Calculated properties

| compound | space group | theory | result |
|---|---|---|---|
| LaMnInTe$_{3}$ | No. 62 | r²SCAN+rVV10 | unsigned on-site spin magnetic moment (Mn, w/ SOC) 4.23 μ_B |
| C$_{14}$H$_{8}$Cu$_{2}$N$_{14}$ | No. 14 | r²SCAN+rVV10 | electron effective mass m* 30.00 m₀ |
| Ba$_{2}$SrTe$_{2}$ | No. 127 | r²SCAN+rVV10 | σ$_{abs}$/V for a small spherical nanoparticle in water at λ = 400–700 nm 10 μm²/μm³; σ$_{abs}$/V for a small spherical nanoparticle in water at λ = 700–1350 nm 10 μm²/μm³ |
| Ti$_{5}$Al$_{3}$ | No. 65 | r2SCAN | elastic modulus c$_{44}$ 93.3 GPa; elastic modulus c$_{55}$ 93.5 GPa; elastic modulus c$_{66}$ 113 GPa |
| Y$_{3}$Sb | No. 86 | r²SCAN+rVV10 | E$_{f}$ -0.73 eV/atom |
| Pu$_{2}$BrF$_{4}$ | No. 166 | r²SCAN+U | interband contribution to ε$_{2}$ at 3 eV 0.87; interband contribution to ε$_{2}$ at 5 eV 0.93 |
| PaTeClO$_{6}$ | No. 74 | r2SCAN | occupation n_5p per Te atom 1.2; mean energy of the filled tellurium 5p states measured from the valence band edge -5.65 eV; occupation n_3p per Cl atom 4.7; mean energy of the filled chlorine 3p states measured from the valence band edge -2.21 eV; occupation n_2p per O atom 4.7; mean energy of the filled oxygen 2p states measured from the valence band edge -2.66 eV |
| Eu$_{2}$PdSi$_{3}$ | No. 191 | r2SCAN | reflectance at 450 nm 38 %; reflectance at 550 nm 40 %; reflectance at 633 nm 41 %; reflectance at 650 nm 41 % |
| Sc$_{2}$ZrN$_{3}$ | No. 164 | r2SCAN | CIE 1976 lightness 38; a* 45; colour coordinate b* -21; C* value in CIELAB color space 50 |
| Pd$_{3}$Ge | No. 71 | r2SCAN | bulk modulus B 161 GPa |
| Pd$_{2}$Te$_{3}$ | No. 167 | r²SCAN+rVV10 | modulus of elasticity in shear 17.5 GPa; Young's modulus of elasticity 49.0 GPa; Poisson's ratio (μ) 0.40; crystal density 8.05 g cm⁻³; B 78.5 GPa; universal elastic anisotropy (A$_{U}$) 1.8 |
| Tl2PbZnF6 | R-3 | r2SCAN | electron effective mass m$_{n}$* (density of states) 3.1 m₀; conduction band effective density of states N$_{c}$ at 300 K 1.4e+20 per cm³; E$_{CB2}$ − E$_{CB1}$ 0.74 eV; effective mass of holes 1.2 m₀; hole density-of-states effective mass 3.0 m₀; effective density of states in the valence band at 300 K 1.3e+20 per cm³ |